reaction Ru(CH2CHCHCH2)(PhEt)* → Ru(CH2CHCHCH2)* + PhEt* on Ru(0001) precovered with 1.3 PhEt per nm², 1.59 nm² cell, PhEt: ethylbenzene; optB88-vdW//rev-vdW-DF2 (remark: the same calculation in rev-vdW-DF2 missed its lab check on clean surfaces' barriers; an earlier saddle may be higher); activation barrier from the adsorbed reactant 0.06 eV; energy of the transition state relative to the gas-phase reactant -2.60 eV
Mo–PF2 bond cleavage in adsorbed Mo(PF2), giving Mo* + PF2*, on Mo(110); rev-vdW-DF2 (remark: this method missed its lab check; the saddle has no imaginary mode on a rigid slab); activation barrier from the adsorbed reactant 0.15 eV